{"formula": "c-BN(001)/Au interface", "xc": "r²SCAN with HSE06 band edges", "remark": "this method failed its lab check", "electron injection barrier [eV]": 3.03, "hole injection barrier [eV]": 2.75}